Nb2TiSnS8 (P-1) by rev-vdW-DF2 => computed band gap 0.0 eV